DFT results

Q: What does DFT-r2SCAN give for ScGa3O6 in R3?
A: The me* is 0.33 m_e.

Q: What does DFT-PBEsol give for scandium indium gallium oxide (ScInGa2O6) in R3?
A: The me* is 0.29 m_e.

Task: estimate the DFT-PBEsol result for a two-dimensional (2D) nanosheet of WSSe in P-3m1 (N = 3 layers).
Answer: me* 0.54 m_e

Q: What does DFT-PBE give for ordered InP0.6As0.4 in I-4m2 (remark: doubtful: the gap is so narrow that the bands may be inverted)?
A: The me* is 0.02 m_e.

Q: What does DFT-PBEsol give for a two-dimensional (2D) nanosheet of MoTeSe?
A: The me* is 0.60 m_e.

Q: What does GLLB-SC give for a two-dimensional (2D) nanosheet of ordered WS0.5Se1.5 in C2/m (N = 2 layers)?
A: The me* is 0.40 m_e.

Task: estimate the DFT-PBEsol result for Al5InAs2P4 in P1 (remark: doubtful).
Answer: me* 0.32 m_e

Task: estimate the DFT (LDA) result for ordered Hg0.5Mg0.5S in P3m1.
Answer: me* 0.09 m_e